Computed values

bare InP(111)A(2×2) slab, neutral Ga atom on In's site, slab model with a 1.80 nm² lateral cell by r²SCAN+rVV10 → mean length of the Ga atom's bonds to the host (in the top atomic layer) 2.35 Å, mean length of the Ga atom's bonds to the host (in the third atomic layer) 2.39 Å, mean length of the Ga atom's bonds to the host (in the fifth atomic layer) 2.40 Å